Computed values

Compound, Case, Theory, Remark, Mean F Born charge Z* parallel to a [e], Average Born effective charge of F along the b axis [e], Mean Born effective charge Z*cc of F [e]
perovskite BaZrO3 with 1 Zr replaced by Y and 1 O by F in a supercell of 8 formula units, "zero-stress geometry with Cm symmetry, lowest-energy atomic arrangement found, axes chosen so that apc ≤ bpc ≤ cpc", PBEsol on r2SCAN+rVV10 geometries, not checked against measurements, -2.42, -1.31, -1.31
perovskite SrZrO3 with 1 Zr replaced by Al and 1 O by F in a supercell of 8 formula units, "zero-stress geometry in P1, lowest-energy atomic arrangement found, axes chosen so that apc ≤ bpc ≤ cpc", PBEsol on r2SCAN+rVV10 geometries, not checked against measurements, -1.33, -1.29, -2.14